Y2Ag2Ge3 (Cmcm) was studied in r2SCAN, where its unscreened plasma energy of free electrons equals 2.93 eV, its least unscreened plasma energy over polarisations equals 1.93 eV, its lowest plasmon equals 14.52 eV, its sunlight absorbed by an opaque piece equals 48 %, its daylight through a 10 nm film equals 22 % and its width of hyperbolic range equals 0.00 eV. BaIrF6 (R-3m) was studied in r2SCAN, where its mean Bader charge (Ba) equals 1.79 e, its mean Bader charge (Ir) equals 2.16 e and its mean Bader charge (F) equals -0.66 e. Rb2TlLaBr6 (P21/c) was studied in r²SCAN+rVV10, where its nearest neighbours (La–Br) equals 2.93 Å, its nearest neighbours (Tl–Br) equals 3.23 Å and its nearest neighbours (Rb–Br) equals 3.38 Å. Within r2SCAN, LaSc2Ag2Sn2 (R-3m) is found to have a volume of 24 Å³ per atom. Within r²SCAN+rVV10, ordered Rb0.5Li0.5Br (Cmcm) is found to have a bulk over shear modulus of 2.35, a longitudinal sound speed of 2.91 km/s, a transverse sound speed of 1.52 km/s, a mean sound speed of 1.70 km/s, a Debye temperature of 162 K and a minimum lattice thermal conductivity of 0.34 W/(m K). Ti2RhAl (F-43m) was studied in r2SCAN, where its mean Bader basin volume (Ti) equals 11.5 Å³, its mean Bader basin volume (Rh) equals 26.1 Å³ and its mean Bader basin volume (Al) equals 11.5 Å³. Within r²SCAN+U, SrGd2Co2O7 (P21) is found to have a net moment of 0.0 μB per atom. MnPt9Sb2 (P4/mmm) was studied in r2SCAN, where its field gradient Vzz (Mn) equals 0.68 ×10²¹ V/m², its field gradient's asymmetry (Mn) equals 0.00, its quadrupole coupling size (Mn) equals 5.45 MHz, its highest NQR line (Mn) equals 1.63 MHz, its field gradient Vzz (Sb) equals 2.10 ×10²¹ V/m² and its field gradient's asymmetry (Sb) equals 0.00.